[r2SCAN] CsCl-type ScZn: Sc 3d electron count per atom (filled states) = 2.1, occupied Sc 3d band center relative to the Fermi level = -1.58 eV, Zn 3d electron count per atom (filled states) = 9.9, occupied Zn 3d band center relative to the Fermi level = -7.24 eV